Calculated properties

## Ge₄Ru₂Y₃(010) (C2/m), 6.4 Å thick film
hybrid DFT (HSE06) results
calculated band gap: 0.0 eV

## Al₂SSi(110) (I-42d), 15.7 Å thick film
HISS results
calculated band gap: 1.4 eV

## Al₈W₃(100) (C2/m), 13.4 Å thick film
hybrid DFT (HSE06) results
calculated band gap: 0.0 eV

## AgNiO₂(100) (C2/m), 15.6 Å thick film
DFT (r2SCAN) results
remark: doubtful: the gap is so narrow that the bands may be crossed or inverted
calculated band gap: 0.1 eV

## MgCuP (F-43m), (110) surface, 10.2 Å film
hybrid DFT (HSE06) results
calculated band gap: 1.1 eV

## Ti5Ru3 (P4/mmm), (110) surface, 6.5 Å film
DFT (r2SCAN) results
calculated band gap: 0.0 eV

## RuTa₆W₅(001) (Immm), 13.6 Å thick film
hybrid DFT (HSE06) results
calculated band gap: 0.0 eV

## NbMoS3Se (Pm)
rVV10 results
calculated band gap: 0.0 eV

## CdSn3Te4 (P4/mmm), (110) surface, 12.4 Å film
HISS results
remark: doubtful
calculated band gap: 0.4 eV
expt.: CdSn3Te4 (rock salt, Fm-3m): optical gap 0.8 eV (film, 298 K, direct, approximate, optical transmission)

## Al₃GaInSb₅ (Cm)
HSE03 results
calculated band gap: 1.2 eV

## As₂Ga₅PSb₂ (Cm)
hybrid DFT (HSE06) results
calculated band gap: 0.9 eV

## F₆NaRh(001) (Fm-3m), 8.3 Å thick film
hybrid DFT (HSE06) results
calculated band gap: 2.0 eV

## Sc6S5 (C2/m)
hybrid DFT (HSE06) results
calculated band gap: 0.0 eV

## Au₈Ga₂Sc(001) (C2/m), 19.4 Å thick film
hybrid DFT (HSE06) results
calculated band gap: 0.0 eV

## AlCuTi(11-20) (P-6m2), 6.3 Å thick film
hybrid DFT (HSE06) results
calculated band gap: 0.0 eV

## Al₃Ga₂O₈ (C2/m)
hybrid DFT (HSE06) results
calculated band gap: 0.0 eV

## SbSnTe₃ (P2₁/m), free-standing 2D crystal, 2 monolayers
DFT-PBEsol results
calculated band gap: 0.0 eV

## BaCaLa(100) (P4/nmm), 7.8 Å thick film
DFT-PBEsol results
calculated band gap: 0.0 eV

## F₃Ni(11-20) (R-3), 9.6 Å thick film
hybrid DFT (HSE06) results
remark: doubtful: the result may owe much to the strain of another method's geometry
calculated band gap: 1.4 eV

## Co₄FePd₃Pt₂ (Pmmm)
PBEsol+DMFT results
calculated band gap: 0.0 eV

## BaIn₆Pt₄ (I-42m)
hybrid DFT (HSE06) results
calculated band gap: 0.0 eV

## NiPtZr₂ (Pmc2₁)
hybrid DFT (HSE06) results
calculated band gap: 0.0 eV

## Pd₂Sn₃Sr₃(010) (C2/m), 4.7 Å thick film
hybrid DFT (HSE06) results
calculated band gap: 0.0 eV

## Cl₄Cs₂O₂Ru(100) (I4/mmm), 10.9 Å thick film
HISS+SOC results
calculated band gap: 3.5 eV